{"compound": "4H-CSi", "space_group": "P6_3mc, #186", "system": "Cl_C-F_i associate, 4H polytype, charge -1, spin 1/2, on the hexagonal site of C, about C1 symmetry, nucleus: Cl with 3 Si at 2.03 to 2.53 Å and 1 F at 2.20 Å, part of the defect, 2.53 Å from the atom with the most spin", "method": "hybrid DFT (HSE06)", "remark": "the isotropic part lacks core polarization; in a test radical the isotropic part was over 25% off the all-electron value", "isotropic ³⁵Cl hyperfine coupling a [MHz]": 22.8, "axial ³⁵Cl hyperfine coupling b (A∥ = a + 2b) [MHz]": 2.50}